Q: What does DFT (r2SCAN) give for a B(Si) center in monoclinic Sr2SiCN4 in C2/m (1/4 substitution)?
A: The net spin moment of the cell is 0.999 μB and the largest spin moment on one atom is 0.355 μB.